DFT results

[r²SCAN] MgSb2O6 (space group P-42_1m): electron band mass = 0.25 m_0
[revPBE] Pd3Cu3Sn2 (space group R-3m), at 8 GPa: calculated Eg = 0.0 eV
[GGA-PBEsol] CsNaCl2 (space group Cmcm): S-wave velocity of the polycrystalline material = 1.764 km/s, ΘD (elastic) = 188.5 K
[RPBE] B2 MgY, CsCl-type input structure: calculated Eg = 0.0 eV
[PBE+D3(BJ)] In5GaSe5S (space group P3m1): unit-cell parameter a = 3.973 Å, unit-cell edge length c = 24.57 Å, D_calc = 5.293 g/cm3, average nearest-neighbor distance = 2.613 Å, distance from selenium to the closest atom in its first coordination shell = 2.540 Å, longest center-to-vertex distance in the Se coordination polyhedron = 2.648 Å
[GGA-PBEsol] Lu2FeAlO6 (space group I4/m) (remark: not the ground state): total magnetic moment per atom = 0.3 Bohr magnetons per atom
[PBE0] Sn2Ge5Si (space group P3m1), -0.8% biaxial strain in the (0001) plane (remark: doubtful: the step to a band edge, which was taken from another method's bands, may not hold here): calculated Eg = 0.0 eV
[HSE06@PBE] GaAlN2 (space group Pm), -1.5% biaxial strain in the (100) plane: calculated smallest valence-to-conduction band gap at the same k-point = 3.827 eV
[LDA] Zr3MoN4 (space group Cmmm), pressure: 6 GPa: electronic DOS in a window of about ±0.2 eV centered on the Fermi energy = 0.311 states/eV per atom
[SevenNet-0 (machine-learned potential)] Hg6Se5Te (space group P3m1), in the unit cell of Cd6Se5Te: single-crystal elastic constant C44 = 6.37 GPa, Hill-averaged Poisson ratio = 0.433, longitudinal acoustic velocity (polycrystalline average) = 2.666 km/s, S-wave velocity of the polycrystalline material = 0.917 km/s, ΘD (elastic) = 98.87 K
[BLYP] LaBi2FeO6 (space group R3), pressure: 20 GPa: highest spin moment of any atom = 3.916 Bohr magnetons
[PET-OMat-S (machine-learned potential)] ScInN2 (space group P4/mmm), uniaxial strain ∥ [110]: +1.2% (remark: without LO-TO splitting): maximum zone-center phonon frequency (no LO-TO splitting) = 506 cm⁻¹